1. AgZn2GaS4 in I-42m: DFT (PBEsol) static permittivity 9.6
2. PbBiO2F in P21/m: DFT (r2SCAN) static permittivity 27.1
3. Li2BeS2 in Ibam: DFT (PBEsol) static permittivity 15.0
4. BaCu2GeS4 in P3_121, (0001) in-plane biaxial strain of +1.6%: DFT (r2SCAN) static permittivity 10.7
5. HfGeO4 in Cmmm: DFT (PBEsol) static permittivity 20.4
6. BSiPN4 in R3, (10-10) in-plane biaxial strain of +1.5%: DFT (r2SCAN) static permittivity 6.4
7. CsKNa2Te2 in P4mm: DFT (r2SCAN) static permittivity 8.9
8. lithium cadmium indium selenide LiCdInSe3 in Cm, (001) in-plane biaxial strain of -1.2%: DFT (PBEsol) (remark: doubtful) static permittivity 9.9
9. Mg4Zn2Te3S3 in P1: DFT (PBEsol) static permittivity 8.9
10. ZnTiN2 in I-42d, +2.25% shear strain between [001] and [100]: DFT (PBEsol) static permittivity 15.4
11. potassium niobate (KNbO3) in R-3: DFT (PBEsol) static permittivity 11.9; vs measured: KNbO3 (perovskite, Amm2): static permittivity 700 (298 K)
12. NaGeO6I in P312: DFT (PBEsol) static permittivity 8.0
13. cesium cadmium chloride Cs3Cd2Cl7 in I4/mmm: DFT (PBEsol) static permittivity 9.4
14. Na2H6GeO6 in R-3: DFT (PBEsol) static permittivity 8.5
15. radium tin fluoride RaSnF6 in R-3: DFT (r2SCAN) static permittivity 8.0
16. indium gallium aluminum nitride InGaAl3N5 in Imm2: DFT (r2SCAN) static permittivity 9.3
17. calcium tin phosphide CaSnP2 in I-42d: DFT (r2SCAN) static permittivity 14.7
18. YAgSSe in Cmm2: DFT (r2SCAN) static permittivity 17.3
19. NaCa2AsO in P4/mmm: SOGGA (remark: doubtful) static permittivity 24.6
20. orthorhombic zinc silicon nitride in Pna2_1: DFT (r2SCAN) static permittivity 9.3
21. KTlPb2Cl6 in R3, +3% biaxial strain in the (10-10) plane: DFT (r2SCAN) static permittivity 20.6
22. Al3GaP2AsSb in Pmm2: DFT (PBEsol) (remark: doubtful) static permittivity 12.6
23. Ba2CN2Br2 in C2/m, (001) in-plane biaxial strain of -1%: r2SCAN+D4 static permittivity 7.5
24. Bi5SbWO12 in P1, (010) in-plane biaxial strain of +4.5%: DFT (r2SCAN) static permittivity 35.8